compound & system & functional & remark & ECoN in cation layer 1 from the surface (mean of both sides) & ECoN in cation layer 2 from the surface (mean of both sides) & ECoN in cation layer 3 from the surface (mean of both sides) \\
\hline
a free-standing (101) film of 5 cation layers cut from tetragonal (P42/nmc) Hf0.5Zr0.5O2 & indexed on a 3.6 × 3.6 × 5.2 Å cell, Hf and Zr in alternate planes, 2×1 cell, bare & r2SCAN+rVV10 & not checked against measurements & 6.1 & 7.0 & 6.9 \\